Simulation summary

crystal, space group, case, functional, result
hexagonal Hf₃Ni₃Ge₂Si, "P-62m, #189", biaxially strained by +2.4% in the (10-10) plane, SevenNet-0 (machine-learned potential), atomic volume 15.3 Å³/atom
tetragonal Sr₂PtCoSi₂, "P-4m2, #115", -, SCAN, mean density of states in a window of roughly ±0.2 eV centred on EF 0.392 states/eV per atom